DFT results

crystal  experiment  functional  remark  result
Si/Si0.71875Ge0.28125 interface, coherently strained to (110)-oriented Si0.4375Ge0.5625  -  HSE06 + spin-orbit coupling  -  conduction band offset ΔEc (positive if lower in Si) 0.164 eV; valence band offset ΔEv (positive if lower in Si0.71875Ge0.28125) -0.144 eV; calculated Eg(Si) 0.955 eV; calculated Eg(Si0.71875Ge0.28125) 0.976 eV
InAs0.625P0.375/InAs0.9375P0.0625 on InAs0.9375P0.0625(110)  -  HSE06 + spin-orbit coupling  -  conduction band offset ΔEc (positive if lower in InAs0.625P0.375) -0.0929 eV; valence band offset ΔEv (positive if lower in InAs0.9375P0.0625) -0.0905 eV; calculated Eg(InAs0.625P0.375) 0.540 eV; calculated Eg(InAs0.9375P0.0625) 0.357 eV
InSb/Zn0.0625Cd0.9375Te on InSb(110)  -  HSE06 + spin-orbit coupling  this method failed a lab check: barrier for electrons  conduction band offset ΔEc (positive if lower in InSb) 0.479 eV
GaAs/AlAs interface, coherently strained to (110)-oriented GaAs  the interface of GaAs with AlAs: conduction band offset = 0.29 eV (AlAs's edge is the higher, 300 K), valence band offset = 0.44 eV (GaAs's edge is the higher, 300 K)  HSE06 + spin-orbit coupling  -  conduction band offset ΔEc (positive if lower in GaAs) 0.0818 eV; valence band offset ΔEv (positive if lower in AlAs) 0.583 eV; calculated Eg(GaAs) 1.30 eV; calculated Eg(AlAs) 1.97 eV
Si0.59375Ge0.40625/Si0.46875Ge0.53125 interface, coherently strained to (001)-oriented Si  -  HSE06 + spin-orbit coupling  -  conduction band offset ΔEc (positive if lower in Si0.59375Ge0.40625) 0.0523 eV; valence band offset ΔEv (positive if lower in Si0.46875Ge0.53125) -0.125 eV; calculated Eg(Si0.59375Ge0.40625) 0.831 eV; calculated Eg(Si0.46875Ge0.53125) 0.758 eV
In0.4375Al0.1875Ga0.375As/In0.4375Ga0.5625As0.1875P0.8125 interface, coherently strained to (001)-oriented In0.375Al0.625As  -  HSE06 + spin-orbit coupling  -  conduction band offset ΔEc (positive if lower in In0.4375Al0.1875Ga0.375As) 0.219 eV; valence band offset ΔEv (positive if lower in In0.4375Ga0.5625As0.1875P0.8125) 0.153 eV; calculated Eg(In0.4375Al0.1875Ga0.375As) 1.00 eV; calculated Eg(In0.4375Ga0.5625As0.1875P0.8125) 1.38 eV
GaAs0.1875Sb0.8125/GaSb interface, coherently strained to (001)-oriented InAs  -  HSE06 + spin-orbit coupling  -  conduction band offset ΔEc (positive if lower in GaAs0.1875Sb0.8125) 0.245 eV; valence band offset ΔEv (positive if lower in GaSb) -0.0565 eV; calculated Eg(GaAs0.1875Sb0.8125) 0.422 eV; calculated Eg(GaSb) 0.610 eV
Zn0.5625Cd0.4375Se/Zn0.4375Cd0.1875Mg0.375Se on Zn0.625Cd0.375Se(001)  -  HSE06 + spin-orbit coupling  -  conduction band offset ΔEc (positive if lower in Zn0.5625Cd0.4375Se) 0.346 eV; valence band offset ΔEv (positive if lower in Zn0.4375Cd0.1875Mg0.375Se) 0.323 eV; calculated Eg(Zn0.5625Cd0.4375Se) 1.80 eV; calculated Eg(Zn0.4375Cd0.1875Mg0.375Se) 2.47 eV
InP/InAs0.5625P0.4375 interface, coherently strained to (001)-oriented InP  -  HSE06 + spin-orbit coupling  -  conduction band offset ΔEc (positive if lower in InP) -0.261 eV; valence band offset ΔEv (positive if lower in InAs0.5625P0.4375) -0.357 eV; calculated Eg(InP) 1.38 eV; calculated Eg(InAs0.5625P0.4375) 0.767 eV
β-Ga2O3/β-AlIn0.25Ga0.75O3 on β-Al0.5In0.5GaO3(010)  -  a dielectric-dependent hybrid + spin-orbit coupling  -  conduction band offset ΔEc (positive if lower in β-Ga2O3) 0.622 eV; calculated Eg(β-Ga2O3) 4.80 eV; calculated Eg(β-AlIn0.25Ga0.75O3) 5.53 eV
In0.1875Ga0.8125Sb/In0.25Al0.75Sb interface, coherently strained to (001)-oriented InAs0.875Sb0.125  -  HSE06 + spin-orbit coupling  -  conduction band offset ΔEc (positive if lower in In0.1875Ga0.8125Sb) 0.605 eV; valence band offset ΔEv (positive if lower in In0.25Al0.75Sb) 0.303 eV; calculated Eg(In0.1875Ga0.8125Sb) 0.404 eV; calculated Eg(In0.25Al0.75Sb) 1.31 eV
Ca0.5Pb0.5SnO3/BiScO3 interface, coherently strained to (001)-oriented BiScO3  -  a dielectric-dependent hybrid + spin-orbit coupling  this method failed a lab check: barrier for electrons  conduction band offset ΔEc (positive if lower in Ca0.5Pb0.5SnO3) 0.272 eV